Calculated properties

crystal & symmetry & system & method & IP [eV] \\
\hline
In4GaP4Sb & Imm2 & (010) surface, 8.4 Å film & HISS+SOC & 5.13 \\
monoclinic CsAsH$_2$ & No. 8 & (010) slab, 5.9 Å slab & r²SCAN & 3.67 \\
tetragonal MgC$_2$ & No. 136 & (100) slab, 3.9 Å slab & GGA-PBEsol & 6.55 \\
AcFI$_2$ & - & point defect $\mathrm{Br_{I}}$ in a sheet, substitution level 1/18 & HSE & 7.40 \\